DFT results

formula	space group	case	functional	remark	result
an isolated pair of neutral F and Cr atoms	-	lowest electronic state found, relative to the separate atoms	scalar-relativistic LDA	not checked against measurements	interaction energy (0.125 Å apart) 10594.9 eV; interaction energy (0.15 Å apart) 7698.2 eV; interaction energy (0.2 Å apart) 4397.0 eV; interaction energy (0.25 Å apart) 2723.6 eV; interaction energy (0.3 Å apart) 1808.8 eV; interaction energy (0.35 Å apart) 1268.0 eV
gas-phase ion-pair formation e⁻ + Mo(EtCp)(CO)2(NO) → Mo(CO)2(NO)⁺ + EtCp⁻ + e⁻	-	-	ωB97M-V//ωB97X-D3(BJ)	not checked against measurements	thermochemical threshold energy at 0 K 10.02 eV
gas-phase reaction Al(CH3)BrCl → AlCl + CH3Br	-	-	ωB97M-V//PBE0-D3(BJ)	not checked against measurements	reaction enthalpy at 298 K 274.1 kJ/mol
the hcp Re(0001) / fcc Cu(111) junction	-	listed from the bottom up, matched at 13:16 surface cells, strained by up to 0.8%, each crystal's close-packed rows turned from the last one's by 14°	LAK + Landauer transport	the same calculation in r2SCAN missed its lab check; an idealized interface	specific resistance 1.62 fΩ m²; mean electron reflection probability (incident from the lower Re) 71.1 %; mean electron reflection probability (incident from the upper Cu) 62.9 %; Landauer conductance per area 0.4131 ×10¹⁵ S/m²
reaction Ru(dmbd)(CO)3* → Ru(CH3C(CH2)C(CH2)CH2)(CO)3* + H* on Ru(10-15)	-	dmbd: 2,3-dimethylbutadiene	optB88-vdW//rev-vdW-DF2	the same calculation in rev-vdW-DF2 missed its lab check; it probably has a faster way to split; only an estimate, as no saddle converged	activation barrier from the adsorbed reactant 0.60 eV; energy of the transition state relative to the gas-phase reactant -3.24 eV
Zn at the Sn site of monolayer SnSe in its puckered, phosphorene-type phase (free-standing)	-	-	hybrid DFT (HSE06)	one charge is never the lowest in HSE06 (negative U); such values missed their lab check	transition level above valence band (-1/-2) 1.59 eV; transition level below conduction band (-1/-2) 0.01 eV; transition level relative to the vacuum level (-1/-2) -3.18 eV
aqueous reaction in which the HO$_2$⁻ anion oxidizes the germanium–silicon bond of the SiGe model cluster Ge(SiH$_3$)$_2$F-SiH$_3$	-	explicit solvation by 3 extra H2O, etchant conc. 1 M, nonconcerted oxidation, alternate mechanism to the lowest found	ωB97M-V/C-PCM//B3LYP-D4	this method missed its lab check; rough, as a constrained structure stands in for a saddle; ωB97M-V's barriers for Ge and SiGe are far above those from measured etch rates	Gibbs energy barrier at 25 °C (largest rise from the reactants or any minimum reached first) 35.9 kJ/mol
Ta(NtBu)(NEt2)3 adsorbed on bare Cu2O(111)	-	not dissociated, surface concentration 0.81E14 cm-2	r2SCAN+rVV10	the surface is metastable, as it has a lower form	net Bader charge on the adsorbate 0.16 e; vacuum level shift on adsorption -1.05 eV
a free-standing (100) film of 3 cation layers cut from polar orthorhombic (Pca21) Hf0.5Zr0.5O2	-	polar axis c, Hf and Zr in alternate planes, bare, faces named by its polarization as cut	r2SCAN+rVV10	not checked against measurements; the film left that phase as it relaxed, and what it became depends on the search	excess energy per surface area (mean of both faces, relative to the crystal) 1.754 J/m²; energy relative to the bulk monoclinic (P21/c) phase 969.2 meV per cation; vacuum level at the polarization's positive face minus that at its negative face 0.00 eV
cubic AuAl$_2$	Fm$\bar{3}$m	Al self-interstitial	RPBE + dilute-defect thermodynamics	not checked against measurements	effective formation energy at low temperature (stoichiometric crystal) 1.39 eV
P in place of one Pd atom 2.3 Å below the Pd(111) surface	-	P relaxes off the site	BEEF-vdW on rescaled rev-vdW-DF2 geometries	the same calculation in rev-vdW-DF2 missed its lab check on pure metals	substitution energy (P taken from gaseous PH3 minus 3/2 H2, Pd returned to solid Pd) -1.37 eV; segregation energy (from the like site 4.5 Å deep, negative if this site is favored) -0.29 eV
F adlayer on the mixed Al/Ni-terminated NiAl(110) surface	-	surface cell area 0.94 nm²	rev-vdW-DF2	not checked against measurements; the surface itself rearranges; at best metastable in rev-vdW-DF2	mean formation energy per adsorbate (12.8 per nm², against F2(g)) -3.85 eV
substitutional Ge at a lattice site 2.2 Å below the stepped Rh(211) surface	-	-	r2SCAN+rVV10 on rescaled rev-vdW-DF2 geometries	the same calculation in rev-vdW-DF2 missed its lab check on pure metals; the slab may have a lower magnetic state	substitution energy (Ge taken from solid Ge, Rh returned to solid Rh) -1.10 eV; segregation energy (from the like site 4.5 Å deep, negative if this site is favored) -0.46 eV
the reaction Ti(CH3)2Cp2* → Ti(CH3)Cp2* + CH3* on Si-terminated C49-TiSi2(021) (axes a < c < b)	-	-	harmonic transition-state theory on r2SCAN+rVV10//rev-vdW-DF2	the same calculation in rev-vdW-DF2 missed its lab check on barriers; only an estimate, as no saddle converged	log10 of the forward rate constant in s⁻¹ (200 °C) 8.1; log10 of the forward rate constant in s⁻¹ (300 °C) 8.7; log10 of the forward rate constant in s⁻¹ (400 °C) 9.2; log10 of the backward rate constant in s⁻¹ (300 °C, per site at unit coverages) 0.9; log10 of the reaction probability per collision from the gas (300 °C) 0.0
Mo (110), bare	-	triethylaluminium adsorbed on a full inhibitor layer of butanethiol (bound by BuSH → C4H9S* + ½ H2; 5.9 per nm²), 1.54 nm² supercell	r2SCAN+rVV10	-	shortest distance from the molecule's Al to an inhibitor's H 2.31 Å; height of the precursor's Al above the undisturbed layer's top heavy atom 3.0 Å; net Bader charge of the adsorbed molecule 0.00 e
rutile TiO2 with 1 La for Ti and 1 Ta for Ti in 8 formula units	-	lowest arrangement found, stress-free, space group P1, the ideal rutile cell's axes a ≤ b, single domain at 0 K and fixed strain	r2SCAN+rVV10 with PBEsol's Born charges and ε∞	this method missed its lab check; the rutile cell is partly reconstructed; the cell is polar, so this may be a frozen ferroelectric's response; undoped rutile TiO2 comes out much too soft	mean static permittivity 38.5; static permittivity along a 34.2; static permittivity along b 31.0; static permittivity along c 50.2